[RPBE//r2SCAN+rVV10] hydroxylated (101) surface of α-cristobalite SiO2, 4.9 OH nm⁻², all single silanols, reaction O-Zr(C5H5)(NMe2)2* + H → O-Zr(C5H5)(NMe2)* + HNMe2 (ligand's removal by a hydrogen atom; following O-H* + ZrCp(NMe2)3 → O-Zr(C5H5)(NMe2)2* + HNMe2; the grafted Zr is bonded to one O of the surface), 1.63 nm² simulation cell (remark: not checked against measurements; the surface has already gained unpaired spins): activation barrier (from the adsorbed state) = 0.05 eV